Simulation summary

crystal & system & theory & remark & result \\
\hline
reaction Al(Me-amd)(CH3)* → Al(Me-amd)* + CH3* on Ru(10-15) & Me-amd: N,N'-dimethylacetamidinate & harmonic transition-state theory on RPBE//rev-vdW-DF2 & - & decadic logarithm of the forward rate coefficient in s⁻¹ at 200 °C 12.8; decadic logarithm of the forward rate coefficient in s⁻¹ at 300 °C 12.8; decadic logarithm of the forward rate coefficient in s⁻¹ at 400 °C 12.7; log10 of the reverse reaction rate per site in s⁻¹ at unit coverages and 300 °C 9.8 \\
elementary step MoO2I2* → MoOI2* + O* on B-covered Mo(110) with 23.2 preadsorbed B atoms per nm² & 1.12 nm² cell & harmonic transition-state theory on RPBE//rev-vdW-DF2 & the path may rise further; only an estimate, as no saddle converged; may be too fast, as any rise to the separated fragments isn't counted & decadic logarithm of the forward rate coefficient in s⁻¹ at 200 °C 7.7; decadic logarithm of the forward rate coefficient in s⁻¹ at 300 °C 8.5; decadic logarithm of the forward rate coefficient in s⁻¹ at 400 °C 9.0; log₁₀ of the surface reaction probability per collision from the gas phase at 300 °C -6.0 \\